Computed values

Crystal  Symmetry  System  Functional  Remark  Maximum atom-resolved spin moment [μ_B]
Li8TeSe3O16  P2  neutral Li vacancy (site 3 of 5), 28-atom cell  WC  doubtful: the cell, or its vacuum, may be too small for this result  0.301
(010)-oriented Mn2 O6 Sb1 V1 surface  P21/c  film 5.4 angstroms in thickness  r2SCAN+rVV10  not the ground state  4.256
LiLa2FeO6  R-3  -  r2SCAN  not the ground state  2.461
1T-PtS2  -  vanadium atom occupying a platinum lattice site, 11.1% V doping  GAM  -  1.631